Simulation summary

1. HfZr3Mn8 (P3m1): r2SCAN calculated energy band gap 0.00 eV